When a surface Ga atom (bonded to 3 N, and to Cl of the adsorbate; level with the adsorbate-free surface's top heavy atom; one of 2 alike) beside intact adsorbed TiCl4 on bare (101̄0) face of GaN (adsorbed at a surface density of 1.01 × 10¹⁴ per cm²) is calculated with PBEsol ΔSCF on r2SCAN+rVV10 geometries (remark: its lab check passed, but had no case like this; partly dissociated, with a bond stretched by over 18%), the Ga 2p3/2 binding energy shift relative to the substrate peak is 0.29 eV.

When a Ga atom (in CH2Ga; bonded to C, and to 3 O of the surface) of the adsorbed product of the step O-GaMe2* → O-Ga(CH2)* + CH4 (earlier: GaMe3 binds at O-H and loses Me as CH4) on hydroxylated β-Ga2O3(010), with 5.8 terminal OH and 5.8 bridging OH per nm² (coverage 0.73 per nm²) is calculated with PBEsol ΔSCF on r2SCAN+rVV10 geometries (remark: not checked against measurements; the product may have lower forms), the XPS shift ΔEB of Ga 2p3/2 relative to Ga with 3 C neighbours in trimethylgallium vapour is -0.43 eV.